| Formula | System | Functional | Remark | Fermi-contact hyperfine coupling a for silicon-29 [MHz] | A_dip(²⁹Si) (A∥ = A_iso + 2A_dip) [MHz] |
|---|---|---|---|---|---|
| Si-I | Os_i center, charge 0, spin 1, about Td symmetry, nucleus: Si with 4 Si at 2.35 to 2.39 Å and 1 Os at 2.71 Å, 2.71 Å from the atom with the most spin, mean of 6 alike | PBEsol on HSE06 geometries | rough, as it's sensitive to the k-mesh; the isotropic part lacks core polarization | 4.84 | 0.48 |